Compound & Space group & Method & ΔE_f [eV per atom] & measured \\
\hline
Y3Au4In2 & Amm2, No. 38 & r²SCAN & -0.9 & - \\
BaZn2BiAs & Pnma & r2SCAN+D3 & -0.7 & - \\
KLaZr2S6 & C2/m & r²SCAN & -1.9 & - \\
Rb2Ge3O7 & R-3, No. 148 & HSE06 & -1.7 & - \\
CaGeSe2 & R-3m & r²SCAN & -1.2 & - \\
HfSe3 & P21/m & r2SCAN+D3 & -1.2 & - \\
CsGdZnTe3 & Cmcm, No. 63 & HSE06 & -1.3 & - \\
ScMgAl4 & F-43m & r²SCAN & -0.2 & - \\
AgScTi2Se6 & P-31m & r2SCAN+D4 & -1.3 & - \\
LiInSi2Se6 & Cc, No. 9 & r2SCAN+rVV10 & -0.7 & - \\
chromium aluminium carbide MAX phase & - & GGA-PBEsol & -0.2 & - \\
Ba2CoNbO6 & Fm-3m & GGA-PBEsol & -2.5 & - \\
silver chromium disulfide & C2/m, No. 12 & GGA-PBE & -0.5 & - \\
Sr2FeRuO6 & I4/m, No. 87 & r²SCAN & -2.2 & - \\
metaboric acid & P212121, No. 19 & r²SCAN & -2.0 & HBO2 (phase not stated): formation enthalpy -794.25 kJ/mol, or -2.058 eV/atom (298.15 K) \\
Sr2TiMoO6 & Fm-3m, No. 225 & HSE06 & -2.8 & - \\
AgAuI2 & C2/m, No. 12 & r2SCAN+rVV10 & -0.1 & - \\
GdSb2O4Cl & P4/mmm, No. 123 & r2SCAN+rVV10 & -2.2 & - \\
FeNbO4 & C2/m & r2SCAN+U & -2.4 & - \\
VMoS2Br2 & Imm2, No. 44 & r2SCAN+D4 & -1.1 & - \\
Rh2TaSbO8 & Cmm2, No. 35 & r²SCAN & -1.7 & - \\
Ba6La2Au3 & R-3m, No. 166 & GGA-PBEsol & -0.3 & - \\
Sr4Bi3 & I-43d, No. 220 & GGA-PBE & -0.9 & - \\
MnNiCuAl & F-43m, No. 216 & r²SCAN & -0.3 & - \\